First-principles data

- Ga2O3 in non-crystalline form, reaction Ga-O + H2 → Ga-H + H-O of one molecule with one Ga-O bond, one site chosen for a low-lying TS, d(Ga–O) = 1.79 Å, ∠Ga–O–Ga = 103°, 4 O on the attacked Ga, 2 Ga on the leaving O: PBE0-D3(BJ) on r2SCAN+rVV10 geometries (remark: a learned potential made the glass) calculated gap of the cell at Γ (before the molecule comes) 4.58 eV, calculated gap of the cell at Γ (with the molecule beside it, before it reacts) 4.52 eV